Simulation summary

| compound | symmetry | case | functional | remark | ¹³C hyperfine A-tensor eigenvalue closest to zero [MHz] | intermediate-magnitude principal value of the ¹³C hyperfine tensor [MHz] | A(¹³C) principal value (largest in magnitude) [MHz] | core-polarization contribution to the ¹³C isotropic hyperfine coupling constant [MHz] |
|---|---|---|---|---|---|---|---|---|
| 4H-SiC | P63mc | interstitial H next to interstitial O, 4H polytype, charge 0, spin 1/2, about C1 symmetry, nucleus: C with 4 Si at 1.83 to 1.87 Å, 1.83 Å from the atom with the most spin | HSE06 | this charge is never the stable one | 33.9 | 34.3 | 36.0 | 1.27 |